According to PET-OMat-S (machine-learned potential), PtNi3Ge2Si2 (Pm) has a lowest optical phonon at the zone centre (negative if imaginary) of 93.21 cm⁻¹.

At the LDA level, trigonal TiSn2SSe5 (P3m1) shows a volume of 22.7 Å³/atom.

At the WC level, cubic YC6 (Pm-3m) shows a volume of 9.0 Å³/atom.

At the PBE0 level, hexagonal ordered Hg0.5Zn0.5Se (P63mc) (same cell size and shape as HgZnS2) shows a computed smallest direct gap of 1.515 eV.

At the PBEsol level, CsSnI2Br perovskite (P4/mmm) (P4/mmm ordered phase) shows a volume of 43.5 Å³/atom.

According to r2SCAN, MgZnO2 (R3m) has a volume of 11.8 Å³/atom.

At the revPBE level, orthorhombic RuIrCu6Al8 (Cmmm) shows a volume of 13.7 Å³/atom.

According to HSE06@PBE, rhombohedral magnesium zirconium trioxide (R3c) has a computed smallest direct gap of 6.811 eV.

According to PBEsol, tetragonal Sr2PtTeO6 (I4/m) (at a pressure of 2 GPa) has a computed band gap of 0.39 eV.

According to PBE+D3(BJ), trigonal HfMoSe4 (P-3m1) (-0.75% isotropic strain within the (0001) plane) has a strain normal to the (0001) plane of 0.289 %.

According to HSE06+D3(BJ)-ATM, tetragonal LuSiGeNbO8 (I-4m2) (at a pressure of 2 GPa) has a computed smallest direct gap of 4.629 eV.

According to RPBE, cubic Cr2CoGa (Fm-3m) (at a pressure of 6 GPa) has a computed band gap of 0.00 eV.